Computed values

Formula; Case; Functional; Result
aminated monoclinic HfO2(001), with 3.8 bridging NH2 and 3.8 bridging OH per nm²; reaction N-H* + SiMe3(NMe2) → N-SiMe3* + HNMe2 (first ligand exchange), 1.06 nm² simulation cell; r2SCAN+rVV10; "q_Bader of the reacting H atom at the TS 0.50 e; q_Bader of the reacting Si atom at the TS 2.93 e"
hydroxylated α-cristobalite SiO2(101) with 4.9 single silanols per nm²; reaction O-H* + PO(OMe)3 → O-PO(OMe)2* + MeOH (first ligand exchange), 1.63 nm² simulation cell; r2SCAN+rVV10; "q_Bader of the reacting H atom at the TS 0.68 e; q_Bader of the reacting P atom at the TS 3.76 e"